Computed values

quadruple perovskite YCu3Mn4O12 by r²SCAN+U → net magnetization 0.50 μB/atom; vs expt.: saturation moment per atom = 0.47 μB (distorted perovskite, NaMn7O12 type, 4.2 K, magnetisation isotherms)
tetragonal CuHg2AlSe4 (space group #82) by r²SCAN+rVV10 → mean atomic volume 24.8 A^3/atom
chalcopyrite AgInS2 by r²SCAN, static, by perturbation theory → maximum static SHG coefficient for parallel polarizations 13.66 pm/V, powder average of the second-order non-linear coefficient d at zero frequency 10.00 pm/V
PaSc2Fe (space group Cmcm) by r2SCAN → intermediate-to-maximum principal plasma frequency ratio 0.91, solar absorptivity of a planar surface 42 %, daylight transmittance at a film thickness of 200 nm 0.00 %, plasmonic quality factor −ε1/ε2 at 555 nm 0.00, optical reflectivity at a wavelength of 555 nm 54 %, reflectance contrast between polarisations at 555 nm 10 points
orthorhombic NbRu6Al5 (space group #71) by r2SCAN → modulus of rigidity 117 GPa, E 299 GPa
tetragonal Pd5ZnP (space group #123) by r2SCAN → current spin polarization (I_maj − I_min)/(I_maj + I_min) 0.00 %, lowest Drude plasma frequency in any crystal direction 4.43 eV, free-carrier plasma frequency along the direction where it is highest 5.21 eV, bulk resistivity times mean free path, ρ0λ 15.4 10⁻¹⁶ Ω m², resistivity times electron mean free path along the axis where the product is smallest 12.0 10⁻¹⁶ Ω m², ρλ along the worst axis 18.0 10⁻¹⁶ Ω m²
hexagonal Sc3Si5 (space group #189) by r2SCAN → superconducting gap variation across the Fermi surface (r2SCAN, SOC-corrected where applicable) 55 %, London magnetic penetration depth of the defect-free crystal (r2SCAN plus any SOC correction) 70 nm, ξ0 (clean limit, r2SCAN + any SOC correction) 189 nm, λ × mean-squared phonon energy from r2SCAN (SOC correction included, if any) 398 meV², logarithmic average phonon frequency ω_log in r2SCAN, including any spin-orbit correction 23.9 meV
V3N2 (space group R-3c) by r2SCAN → minimum over directions of the r2SCAN phonon-limited resistivity ρ at 300 K 52.86 micro-ohm cm, ρ_max/ρ_min over crystal directions in r2SCAN 1.04, phonon-limited resistivity at 77 K from the Ziman formula (r2SCAN) 4.01 micro-ohm cm, phonon-limited temperature coefficient of resistivity α (r2SCAN, 300 K) 0.437 % per K, Drude momentum relaxation time at T = 300 K calculated with r²SCAN 7.7 fs, plasma energy ħω_p (r2SCAN) 3.41 eV
tetragonal Ca4ZnO5 (space group #79) by r2SCAN → density ρ 3.90 g/cc, formation energy with respect to competing phases 61 meV atom⁻¹, cohesive energy (E_coh) 5.24 eV/atom
orthorhombic ScCoGe (space group #62), (101) surface plane, no spin by PBEsol → electron work function 3.45 eV
orthorhombic LiCaCl3 (space group #36) by HSE06+D3 → calculated lowest direct bandgap 6.88 eV, density ρ 2.13 g/cc, formation energy with respect to competing phases 53 meV atom⁻¹
BaSnS2 (space group P21/c) by an optimally tuned hybrid (PBE-based, with a spin-orbit correction) → calculated Eg^dir − Eg (optimally tuned hybrid) 0.15 eV
tetragonal AgAl3As2Te2 (space group #115) by r²SCANh → net magnetization 0.00 μB/atom
fluorite-type CoSi2, (111) surface plane, no spin by r2SCAN → γ_surf 1.67 J/m²
tetragonal Sc3AgO (space group #140), (101) surface plane by r²SCAN+rVV10 → γ_surf 1.79 J/m²
tetragonal CaBeSn2As4 (space group #82) by r²SCAN+rVV10 → mean atomic volume 26.5 A^3/atom
HP-Bi2O3 by an independent-particle absorption spectrum (r²SCAN, shifted to HSE06's gap) → calculated optical absorption edge minus bandgap 0.16 eV, optical anisotropy Δn (589 nm) 0.045, index of refraction n for 589 nm light 2.56; vs expt.: Bi2O3 (monoclinic, P21/c): refractive index = 2.45 (at 589 nm, only one index listed)
cubic Cu3Ir4O12 (space group #204) by r2SCAN → density ρ 9.55 g/cc, formation energy with respect to competing phases 72 meV atom⁻¹, cohesive energy (E_coh) 4.70 eV/atom, density of states at the Fermi level 0.69 per eV per atom
MnGa2 (space group P-1) by r2SCAN → net magnetization 0.00 μB/atom
orthorhombic LiCaP (space group #62), (013) surface plane by r2SCAN → γ_surf 0.94 J/m²
hexagonal ScMn6Sn6 (space group #191) by r2SCAN → bulk modulus 65 GPa
tetragonal Fe2Zn (space group #139), (110) surface plane by r²SCAN+rVV10 → γ_surf 2.23 J/m²
Sr2CuTeO6 (space group I4/m) by Boltzmann equation in r²SCAN+U+rVV10 → off-diagonal share of the phonon thermal conductivity at 300 K in an r2SCAN+U BTE calculation 11.00 %, average phonon linewidth-to-frequency ratio at 300 K from the Boltzmann transport equation with r2SCAN+U 3.50 %
monoclinic NaCrW2O8 (space group #13) by r²SCAN+U → density ρ 6.81 g/cc, formation energy with respect to competing phases -8 meV atom⁻¹
chalcopyrite ZnSnP2 (space group I-42d) by r2SCAN → r2SCAN-BTE phonon thermal conductivity at 300 K, maximised over all directions 38.68 W/(m K), relative increase in r²SCAN κ_lat at T = 300 K on removing phonon-isotope scattering 14.1 %
2H-AgGaO2, (20-21) surface plane by r2SCAN (remark: may be polar) → γ_surf 1.07 J/m²
BiFeO (space group P2/c) by r²SCAN+rVV10 → density ρ 8.45 g/cc, formation energy with respect to competing phases 233 meV atom⁻¹, cohesive energy (E_coh) 4.19 eV/atom, density of states at the Fermi level 0.60 per eV per atom
NaP (space group P212121) by r2SCAN → r2SCAN-BTE phonon thermal conductivity at 300 K, maximised over all directions 1.37 W/(m K)
monoclinic CaGa4O7 (space group #15) by HSE06 → E_f -2.19 eV/atom
tetragonal Cd5In2Te8 (space group #119) by HSE06 → calculated lowest direct bandgap 1.45 eV
trigonal Ca3Ga3SbSi2O14 (space group #150) by r²SCANh → calculated energy gap 5.40 eV
Mg2GaPN4 (space group Pmn21) by r2SCAN → r2SCAN-BTE phonon thermal conductivity at 300 K, maximised over all directions 50.37 W/(m K)